With r²SCAN, we obtain for monoclinic BaCaRu3O10 (Cm) (remark: doubtful: the cell and its end members may not have kept one structure) an energy of mixing ΔE_mix (reference states: Ba2Ru3O10 and Ca2Ru3O10, both in space group C2/m) of -10.40 meV per atom.
With GGA-PBEsol, we obtain for a neutral missing zinc atom (site 6 of 8) in trigonal Zn2SeTe (P3m1) (simulation box of 48 atoms) (remark: doubtful) a total spin magnetic moment of the cell of 0.221 Bohr magnetons and a largest atomic spin magnetic moment of 0.035 Bohr magnetons.
With r²SCAN, we obtain for orthorhombic HMgOF (Pmn21) a bulk elastic modulus of 102 GPa.
Calculations on cubic Mo12Co3Ir (Fm-3) with r²SCAN yield a net magnetization of 0.4 Bohr magnetons per atom.